When Mg5SSe3Te (Imm2) is calculated with GGA-PBE, the volume is 27.5 Å³ per atom.
When Sn on the In site (site 1 of 2) in In2Te5 (Cmc21) (25% Sn) is calculated with PBE+D3(BJ), the lattice constant a is 4.277 Å, the lattice constant b is 16.38 Å, the lattice constant c is 13.14 Å, the mean distance from the doped site to its 4 nearest neighbours is 3.006 Å and the change in volume per atom is -0.886 %.
We ran GGA-PBE on Ta3Nb3C5N (C2) and found that its formation energy is -0.33 eV per atom.
When the Pd(111) surface (4.5 Å film) is calculated with GGA-PBEsol, the surface energy is 1.68 J/m². In experiments on Pd (fcc, Fm-3m), the mean surface energy is 2.1 J/m².
When ordered Hf0.5Zr0.5 (P-6m2) is calculated with GGA-PBEsol, the lattice constant a is 3.168 Å, the lattice constant c is 5.064 Å, the density is 10.18 g/cm³, the mean distance to the nearest neighbour is 3.123 Å and the mean distance from Zr to its 12 nearest neighbours is 3.145 Å.
When Sb on the Te site in cinnabar HgTe (under +2.25% of biaxial strain in the (0001) plane, 16.7% Sb) is calculated with GGA-PBEsol, the lattice constant a is 4.613 Å, the lattice constant c is 9.852 Å, the mean distance from the doped site to its 2 nearest neighbours is 2.732 Å and the change in volume per atom is -1.040 %.
We ran GGA-PBE on the zinc-blende BAs(110) surface (5.1 Å film) and found that its work function is 5.54 eV.
We ran GGA-PBE on a two-dimensional crystal of ordered Sn0.5Ge0.5S0.5Se0.5 (Pmc21) (1 layer) (remark: doubtful) and found that its ionization potential is 4.89 eV.
When a neutral In-on-As antisite in In2BP2As (I-4m2) (30-atom cell, from the pure elements) is calculated with r²SCAN, the formation energy is 2.04 eV.
We ran LDA on the (11-20) surface of NaFeO2 (R-3m) (4.3 Å film) and found that its surface energy is 1.39 J/m².
When the LiAlH4(110) surface (P-43m) (11.3 Å film) is calculated with HSE06, the calculated band gap is 4.97 eV.
When a neutral As monovacancy in In4AsN3 (P-43m) (32-atom cell) is calculated with GGA-PBE, the mean outward shift of the defect site's first shell of neighbours is -0.254 Å and the largest shift of a host atom is 0.254 Å.
We ran GGA-PBE on a (111) film of Fe3Ge (about 8 Å thick, with Ni for the outermost Fe) and found that its calculated band gap is 0.00 eV.
When ScCu2GaO4 (P-3m1) is calculated with r²SCAN+D3(BJ), the formation energy is -2.03 eV per atom.
When Ag on the Cd site (site 2 of 2) in ordered Cd0.5Zn0.5O (P3m1) (1 in 8) is calculated with GGA-PBEsol, the net spin moment of the cell is 1.062 μB and the largest spin moment on one atom is 0.298 μB.
When ordered Cs2Sn0.5Ge0.5I5.5Cl0.5 (Cm) is calculated with r²SCAN, the volume is 44.4 Å³ per atom.